With harmonic transition-state theory on rev-vdW-DF2, we obtain for the Rh(111) surface step HCOOH(a) → CHOH(a) + O(a) (1.9 MeCp/nm² preadsorbed) (cell cross-section 1.57 nm^2) (remark: this method missed its lab check on clean surfaces' barriers) a log10 of the forward rate coefficient in s⁻¹ at 200 °C of 2.5, a log10 of the forward rate coefficient in s⁻¹ at 300 °C of 4.2, a log10 of the forward rate coefficient in s⁻¹ at 400 °C of 5.4, a log10 of the reverse rate coefficient in s⁻¹ per surface site at 300 °C, for unit coverages of the reacting species of 5.3 and a log10(reaction probability per collision from the gas) at 300 °C, site blocking by the layer ignored of -7.0.